cubic Fe₂ReSi (Fm-3m) by PBEsol+SOC -> net moment 0.64 μB/atom